SevenNet-l3i5 (machine-learned potential) predicts that MoRu3Si4 [R3] has an elastic constant C44 of 52.76 GPa, a Poisson's ratio (Hill average) of 0.324, a longitudinal speed of sound in a polycrystal of 5.453 km/s, a transverse speed of sound in a polycrystal of 2.784 km/s and an elastic Debye temperature of 388.9 K.